Computed values

| compound | symmetry | method | result |
|---|---|---|---|
| As1 Se2 Sn4 Te1 | P2/m, No. 10 | r2SCAN+rVV10 | interband contribution to ε2 at 0.5 eV 19; interband contribution to ε2 at 0.75 eV 4.4; interband contribution to ε2 at 1 eV 3.6; interband contribution to ε2 at 1.25 eV 17; interband contribution to ε2 at 1.5 eV 46; interband contribution to ε2 at 2 eV 50 |
| MgPtSe2 | Immm | r2SCAN+rVV10 | bulk modulus 36 GPa |
| C22H38F6MnN8O4P | P-1, No. 2 | HSE | calculated bandgap 3.08 eV |
| C1 Cl3 Gd3 | I4_132, No. 214 | r²SCAN | average Bader charge of Gd 1.58 e; average Bader charge of C -2.27 e; average Bader charge of Cl -0.82 e |
| Ca5 O15 Ta4 | P-3c1, No. 165 | r²SCAN | average Bader volume of Ca 12.2 Å³; average Bader volume of Ta 9.0 Å³; average Bader volume of O 13.7 Å³ |
| rhodium(III) fluoride (RhF3) | Fd-3m, No. 227 | r²SCAN | splitting of the top two valence bands 0.00 eV |
| Al1 Au3 Pd3 | Cmmm, No. 65 | r²SCAN | minimum Pd–Al interatomic distance 2.53 Å; minimum Au–Al interatomic distance 2.65 Å; minimum Pd–Au interatomic distance 2.71 Å; NN Au–Au separation 2.83 Å |
| Ba3Ge4P6 | P21/m | r2SCAN+rVV10 | second-order elastic constant C44 20.3 GPa; second-order elastic constant C55 48.6 GPa; second-order elastic constant C66 24.4 GPa; second-order elastic constant C15 -1.4 GPa; second-order elastic constant C25 0.5 GPa; second-order elastic constant C35 -0.1 GPa |
| Th3AgC | Cmcm | r²SCAN | electronic density of states N(EF) with SO coupling 0.80 per eV per atom |
| Ca3USc2P6 | C2/m | r2SCAN + spin-orbit coupling | spin-splitting energy ΔE (VB) 0.00 meV; VB spin-splitting coefficient α 0.00 eV Å; CB spin splitting 0.00 meV; CB spin-splitting coefficient α 0.00 eV Å |
| Ag1 F6 Fe1 Zn1 | P-31c, No. 163 | r2SCAN+U | splitting between the top valence band and the next same-spin band 0.00 eV |
| C20H22N4O6S2 | P-1, No. 2 | r2SCAN+rVV10 | second-order elastic constant C44 2.8 GPa; second-order elastic constant C55 4.7 GPa; second-order elastic constant C66 11.6 GPa; second-order elastic constant C14 1.9 GPa; second-order elastic constant C15 5.7 GPa; second-order elastic constant C16 11.8 GPa |
| Ag6 Ba2 La1 | P6/mmm, No. 191 | r²SCAN | resistivity–mean free path product along the worst axis 28.0 ×10⁻¹⁶ Ω m² |
| As1 N1 Np2 O1 | P3m1, No. 156 | HSE | calculated bandgap 1.03 eV |
| Bi3 Y1 | Pmm2, No. 25 | r2SCAN+rVV10 | ΔEf -0.49 eV per atom |
| stibivanite-2O (VSb2O5) | - | r2SCAN+U shifted to the HSE06 gap | refractive index extrapolated to infinite wavelength 2.09; ε∞ 4.35; optical constant n at 589 nm 2.15; optical birefringence (λ → ∞) 0.030; birefringence value (Δn) at λ = 589 nm 0.028; Abbe number 24 |